{"formula": "Zr₂PtAuAl₂", "sg": "P6̄m2", "xc": "r²SCAN", "magnetization M [μB/atom]": 0.2}